Computed values

According to r2SCAN meta-GGA, Li2Y2Zn15 (R-3m, no. 166) has a volume of 16 Å³ per atom.
According to r2SCAN meta-GGA, TiTa2Nb2 (C2/m) has a shear modulus of 40 GPa and a Young's modulus of 111 GPa.
According to r2SCAN+rVV10, La3SbSe6 (Cmc2_1, no. 36) has a net magnetic moment of 0.0 μB per atom.
According to r2SCAN meta-GGA, cadmium thiogallate (CdGa2S4) has a shear modulus of 23 GPa and a Young's modulus of 59 GPa.